| formula | space group | functional | onset of direct absorption at 1 per μm [eV] | calculated onset above band gap [eV] | onset of direct absorption at 10 per μm [eV] | direct absorption at 589 nm [per μm] | efficiency of an ideal solar cell 0.5 μm thick by direct absorption [%] |
|---|---|---|---|---|---|---|---|
| Na5CoO2S | P4/mmm, #123 | r2SCAN shifted to the HSE06 gap | 2.78 | 0.01 | 3.27 | 0.00 | 7.2 |
| Ba3MnGe2O8 | P-3m1, #164 | r2SCAN+U shifted to the HSE06 gap | 5.29 | 0.85 | 5.95 | 0.00 | 0.0 |
| BaSr2S3 | Immm, #71 | r2SCAN+rVV10 shifted to the HSE06 gap | 3.53 | 0.25 | 3.94 | 0.00 | 1.1 |
| maximum microcline (KAlSi3O8) | - | r2SCAN shifted to the HSE06 gap | 7.77 | 0.89 | 8.81 | 0.00 | 0.0 |
| PbFCl-type barium hydride chloride | - | r2SCAN shifted to the HSE06 gap | 4.96 | 0.44 | 5.88 | 0.00 | 0.0 |
| Ruddlesden–Popper K3Cd2F7 | I4/mmm, #139 | r2SCAN shifted to the HSE06 gap | 6.87 | 1.32 | 7.61 | 0.00 | 0.0 |
| RbHg3F7 | C2/m, #12 | r2SCAN shifted to the HSE06 gap | 3.62 | 0.66 | 4.80 | 0.00 | 1.4 |
| K2Zn(SeO4)2·6H2O | P2_1/c, #14 | r2SCAN shifted to the HSE06 gap | 6.93 | 0.87 | 7.39 | 0.00 | 0.0 |